First-principles data

Task: estimate the transition-state theory on optB88-vdW//r²SCAN+rVV10 result for HfCl4 adsorbed on a full inhibitor layer of CF3COOH (bound by CF3COOH → C2O2F3* + ½ H2; 6.1 per nm²), less one molecule per cell, on bare Cu(111) (1.48 nm² cell) (remark: not checked against measurements; it binds more strongly between the inhibitors; rates may be too high at low temperature; with estimated vibrations).
Answer: Arrhenius activation energy of molecular desorption (250 °C) 0.68 eV, log10 of the rate constant of molecular desorption in s⁻¹ (150 °C) 8.3, log10 of the rate constant of molecular desorption in s⁻¹ (250 °C) 9.9 and log10 of the rate constant of molecular desorption in s⁻¹ (350 °C) 10.9

Q: What does transition-state theory on ωB97M-V//r²SCAN+rVV10 give for tricarbonyl(trimethylenemethane)ruthenium adsorbed on a-Si2N2O (NH2: 1.7 nm⁻², OH: 3.4 nm⁻², NH: 3.4 nm⁻²) (slab cell with a surface area of 1.18 nm²) (remark: not checked against measurements; one patch of a glass that a learned potential made; the slab has a lower form)?
A: The Arrhenius activation energy of molecular desorption (250 °C) is 0.66 eV, the log10 of the rate constant of molecular desorption in s⁻¹ (150 °C) is 9.3, the log10 of the rate constant of molecular desorption in s⁻¹ (250 °C) is 10.8, the log10 of the rate constant of molecular desorption in s⁻¹ (350 °C) is 11.8 and the log10 of the rate constant of molecular desorption in s⁻¹ (450 °C) is 12.5.